PBEsol gives Fe5NiC2 (C2) a mean distance from Ni to its 2 nearest neighbours of 1.885 Å and a mean distance from Fe to its 2 nearest neighbours of 1.877 Å.